First-principles data

## SrNbO3 (space group Pnma)
r2SCAN+rVV10 results
formation energy: -3.16 eV per atom

## cubic HfV₂O₇ (space group #205)
r2SCAN+U results
formation energy: -2.82 eV per atom

## ScS₂ (space group #71)
DFT-r2SCAN results
formation energy: -1.72 eV per atom

## Er₂Ni₃B₆ (space group #65)
DFT-r2SCAN results
formation energy: -0.65 eV per atom

## Fe3Ni13 (space group P4/mmm)
DFT-r2SCAN results
formation energy: -0.09 eV per atom

## CsK(ClO₄)₂ (space group #11)
DFT-r2SCAN results
formation energy: -0.74 eV per atom

## ordered Cd₀.₅Zn₀.₅Te (space group #122)
r2SCAN+rVV10 results
formation energy: -0.52 eV per atom

## Cu₂HgSiTe₂S₂ (space group #5)
DFT-HSE06 results
formation energy: -0.35 eV per atom

## Zr3Te4S2 (space group P3m1)
DFT-r2SCAN results
formation energy: -1.30 eV per atom

## Mg₄TeSe₂S (space group #166)
r2SCAN+rVV10 results
formation energy: -1.36 eV per atom

## Nb₃Mo₃Al₂ (space group #155)
DFT-r2SCAN results
formation energy: -0.26 eV per atom

## MnCoB (space group #69)
DFT-r2SCAN results
formation energy: -0.22 eV per atom